Calculated properties

Calculations on hafnium-site silicon complexed with an oxygen vacancy defect in m-HfO₂ (charge +1, spin 1/2, on the O site with 3 Hf at a mean 2.08 Å, about C1 symmetry, nucleus: O with 1 Si at 1.72 Å and 3 Hf at 2.23 to 2.58 Å, 3.86 Å from the atom with the most spin) with r2SCAN on HSE06 geometries (remark: this charge is never the stable one) yield a quadrupole coupling eQVzz/h of ¹⁷O of -3.88 MHz and a net spin on the atom (in its Voronoi cell) of 0.070 electrons. Calculations on Zr on Si's site in alpha-quartz SiO2 (P3221) (charge -1, spin 1/2, about C2 symmetry, nucleus: O with 1 Si at 1.58 Å and 1 Zr at 2.02 Å, 2.02 Å from the atom with the most spin, mean of 2 alike) with r2SCAN on HSE06 geometries (remark: a lower, rearranged state exists) yield a quadrupole coupling eQVzz/h of ¹⁷O of -2.36 MHz and a net spin on the atom (in its Voronoi cell) of 0.048 electrons. With r2SCAN on HSE06 geometries, we obtain for Si on Al's site next to a vacancy of Al in alpha-Al2O3 (R-3c) (charge +1, spin 3/2, about C3 symmetry, nucleus: O with 3 Al at 1.87 to 1.94 Å, with the most spin, mean of 3 alike) (remark: the ground state is unsure) a quadrupole coupling eQVzz/h of ¹⁷O of -11.8 MHz and a net spin on the atom (in its Voronoi cell) of 0.722 electrons.